Computed values

the gas-phase dissociative ionization e⁻ + MoO2(acac)2 → MoO2(acac) + acac⁺ (rearranged) + 2 e⁻, acac: acetylacetonato
functional: PBE0-D3(BJ)//ωB97X-D3(BJ)
remark: not checked against measurements
thermodynamic threshold (T = 0 K): 11.42 eV

the gas-phase dissociative ionization e⁻ + FeCl2(CO)3 → FeCl(CO)3⁺ + Cl + 2 e⁻
functional: B2GP-PLYP-D3(BJ)//ωB97X-D3(BJ)
remark: not checked against measurements; a ground state's spin is unsure
thermodynamic threshold (T = 0 K): 10.42 eV

ClO$_3$ + F⁺ + 2e⁻ channel in the electron ionization of gas-phase ClO$_3$F
functional: ωB97M-V//ωB97X-D3(BJ)
remark: not checked against measurements
thermodynamic threshold (T = 0 K): 20.17 eV

gas-phase dissociative ionization e⁻ + Pd(acac)2 → Pd(acac)⁺ + acac + 2 e⁻, acac: acetylacetonato
functional: r2SCAN-D4//ωB97X-D3(BJ)
remark: not checked against measurements
thermodynamic threshold (T = 0 K): 11.03 eV

reaction CF$_2$ICF$_2$I(g) + e⁻ → CF$_2$ICFI⁺(g) + F(g) + 2e⁻, parent molecule: tetrafluoro-1,2-diiodoethane
functional: B2GP-PLYP-D3(BJ)//ωB97X-D3(BJ)
remark: this method's mean absolute error is over its lab check's limit
thermodynamic threshold (T = 0 K): 12.75 eV

ionizing electron–Rh(CO)$_3$ collision producing Rh(CO)$_2$ + CO⁺ + 2e in the gas phase
functional: B2GP-PLYP-D3(BJ)//ωB97X-D3(BJ)
remark: not checked against measurements
thermodynamic threshold (T = 0 K): 15.48 eV

dissociative attachment of a free electron to CHClBr$_2$ (gas phase, products CClBr$_2$⁻ and H)
functional: r2SCAN-D4//ωB97X-D3(BJ)
remark: not checked against measurements
thermodynamic threshold (T = 0 K): 1.55 eV

the gas-phase dissociative electron attachment e⁻ + AsOF → AsF + O⁻
functional: PBE0-D3(BJ)//ωB97X-D3(BJ)
remark: not checked against measurements
thermodynamic threshold (T = 0 K): 3.94 eV

the gas-phase dissociative ionization e⁻ + Ta(O)Me → TaMe⁺ + O + 2 e⁻
functional: B2GP-PLYP-D3(BJ)//ωB97X-D3(BJ)
remark: not checked against measurements
thermodynamic threshold (T = 0 K): 15.01 eV

gas-phase dissociative ionization e⁻ + Ti(NEt2)2 → Ti(NEt2) + NEt2⁺ (rearranged) + 2 e⁻
functional: r2SCAN-D4//ωB97X-D3(BJ)
remark: not checked against measurements; a ground state's spin is unsure
thermodynamic threshold (T = 0 K): 8.68 eV

gas-phase ion-pair formation e⁻ + Sc(OMe)3 → Sc(OMe)2⁺ + OCH3⁻ + e⁻
functional: B2GP-PLYP-D3(BJ)//ωB97X-D3(BJ)
remark: not checked against measurements
thermodynamic threshold (T = 0 K): 9.13 eV

InCl + I⁺ + 2e⁻ channel in the electron ionization of gas-phase InClI
functional: CCSD(T)//ωB97X-D3(BJ)
remark: not checked against measurements
thermodynamic threshold (T = 0 K): 10.99 eV

gas-phase dissociative ionization e⁻ + TiCpF3 → TiF3 + Cp⁺ + 2 e⁻
functional: ωB97M-V//ωB97X-D3(BJ)
remark: not checked against measurements
thermodynamic threshold (T = 0 K): 11.30 eV

gas-phase ion-pair formation e⁻ + SiMe2(OSiMe3) → SiMe2⁺ + OSiMe3⁻ + e⁻
functional: PBE0-D3(BJ)//ωB97X-D3(BJ)
remark: not checked against measurements
thermodynamic threshold (T = 0 K): 9.41 eV

SiI3⁺ formation from gas-phase SiFI3 (e⁻ + SiFI3 → SiI3⁺ + F + 2e⁻)
functional: PBE0-D3(BJ)//ωB97X-D3(BJ)
remark: not checked against measurements
thermodynamic threshold (T = 0 K): 13.17 eV

NiCl + Br⁺ + 2e⁻ channel in the electron ionization of gas-phase NiClBr
functional: PBE0-D3(BJ)//ωB97X-D3(BJ)
remark: not checked against measurements
thermodynamic threshold (T = 0 K): 15.12 eV